- SrIrZnSn intermetallic (R3m, No. 160), (11-20) surface plane, 6.6 Å film: PBEsol density of states within about 0.2 eV of the Fermi level 0.411 states/eV per atom
- strontium gold arsenide (Sr8AuAs5) (I-4, No. 82), neutral As vacancy (V(As)) (site 2 of 2), 28-atom cell: TM calculated widest gap near the Fermi level 0.556 eV, calculated gap between filled and empty levels 0.000 eV
- tantalum vanadium telluride (TaV3Te8) (R-3m, No. 166): r²SCAN+D3(BJ) magnetic moment 0.38 μB per atom
- Mg3Au2In intermetallic (P4/mmm, No. 123), (101) surface plane, 9.5 Å film: r²SCAN+D4 calculated band gap 0.00 eV
- Zr2PtGa3 (P63/mmc), neutral Ga-on-Pt antisite, 36-atom cell: r2SCAN mean outward shift of the defect site's first shell of neighbours 0.066 Å, largest shift of a host atom 0.067 Å
- Hf2TaSe4Te2 (P3m1, No. 156), S substituting for Te (S(Te)) (next to 3 Hf), 1 in 8: rVV10 density of states within about 0.4 eV of the Fermi level 0.336 states/eV per atom
- BaSrPt2Sn6 (Amm2): SevenNet-l3i5 (machine-learned potential) bulk modulus 66 GPa
- TiNiZnIn intermetallic (F-43m, No. 216), neutral Zn vacancy (V(Zn)), 32-atom cell: r2SCAN mean outward shift of the defect site's first shell of neighbours -0.109 Å, largest shift of a host atom 0.127 Å
- Mo3Cu4Al4 intermetallic (Cm, No. 8), Au substituting for Cu (Au(Cu)) (site 4 of 4), 1 in 12: r²SCAN+rVV10 density of states within about 0.4 eV of the Fermi level 0.488 states/eV per atom
- Ta2CSi (P63/mmc), neutral Ta vacancy, 32-atom cell: r2SCAN mean outward shift of the defect site's first shell of neighbours 0.032 Å, largest shift of a host atom 0.157 Å
- magnesium cadmium telluride (MgCd3Te4) (P-43m, No. 215): HSE06 lattice constant a 6.535 Å, density 5.187 g/cm³, mean distance to the nearest neighbour 2.814 Å, mean distance from Te to its 4 nearest neighbours 2.830 Å
- potassium bismuth telluride (KBiTe2) (R-3m, No. 166), (11-20) surface plane, 4.5 Å film: r2SCAN surface energy 0.21 J/m²
- tantalum ruthenium nickel silicide (Ta2RuNiSi2) (R3m, No. 160), neutral Si vacancy (V(Si)) (4-fold site), 24-atom cell, from the pure elements: PBEsol formation energy 4.57 eV
- Sc2MnTeO8 (Cmmm), neutral Mn-on-Sc antisite, 24-atom cell: AK13 net spin moment of the cell 10 μB, largest spin moment on one atom 3.632 μB
- Mg6LaSc intermetallic (P4/mmm, No. 123), neutral Mg vacancy (V(Mg)) (next to 2 La, 10 Mg and 2 Sc), 32-atom cell: r2SCAN density of states within about 0.4 eV of the Fermi level 0.582 states/eV per atom
- SnSi3C(010) (Imm2, No. 44), 7.5 Å film: PBEsol work function 4.63 eV
- indium aluminum gallium oxide (In2AlGaO6) (Cm, No. 8): r²SCAN+D3(BJ) (remark: doubtful) hole mass (harmonic mean over directions) 1.577 m_e
- scandium phosphide (Sc7P3) (P6_3mc, No. 186), neutral Sc vacancy (V(Sc)) (site 1 of 3), 40-atom cell, Sc-rich: OFR2 (remark: doubtful: it includes the strain energy of another functional's geometry) formation energy 2.70 eV
- Ca6Pt5Au (Immm): PBEsol elastic Debye temperature 223.2 K
- Au2InBi (P-6m2): TM (remark: doubtful: it includes the strain energy of another functional's geometry) energy of mixing from AuBi and AuIn in the P63/mmc structure 14.63 meV/atom
- Mg3Rh2Zn4 intermetallic (C2/m, No. 12): SevenNet-l3i5 (machine-learned potential) formation energy -0.36 eV per atom
- Ti2ZnAl3 intermetallic (Cmmm, No. 65), (100) surface plane, 3.8 Å film: HSE06 (remark: doubtful: it includes the strain energy of another functional's geometry) surface energy 1.97 J/m²
- Rb2SbSnH (P2_1/m, No. 11): PET-OMat-S (machine-learned potential) shear modulus (Hill average) 7.43 GPa, Young's modulus (Hill average) 19.06 GPa, Poisson's ratio (Hill average) 0.283, longitudinal speed of sound in a polycrystal 2.554 km/s, transverse speed of sound in a polycrystal 1.406 km/s, elastic Debye temperature 140.7 K
- Hf2Zr4PtAu3Ni2Al6 (Cm, No. 8): HSEsol volume 17.0 Å³ per atom
- Hf4RhIn intermetallic (P4/mmm, No. 123): PET-OMat-S (machine-learned potential) lowest optical phonon at the zone centre (negative if imaginary) 56.33 cm⁻¹
- FeCoPd4Ni10 (C2/m): SevenNet-0 (machine-learned potential) formation energy 0.07 eV per atom
- PtPdNi2 intermetallic (R-3m, No. 166): EAM (force field) (remark: without LO-TO splitting) highest zone-center phonon 258 cm⁻¹
- Sc2Zn2Sn intermetallic (P4/mbm, No. 127): LDA density of states within about 0.4 eV of the Fermi level 0.557 states/eV per atom
- Re2SSe3 (P-1, No. 2): rVV10 lowest optical phonon at the zone centre (negative if imaginary) 113.0 cm⁻¹
- CrMn2Si (P4/mmm), (110) surface, 3.9 Å film: PBEsol+SOC (remark: doubtful) magnetic moment 0.57 μB per atom
- Mn3Sn intermetallic (P6_3/mmc, No. 194): r2SCAN calculated band gap 0.00 eV
- zirconium gallium carbide (Zr2GaC) (R3m, No. 160), (11-20) surface plane, 9.9 Å film: HSE06 calculated band gap 0.00 eV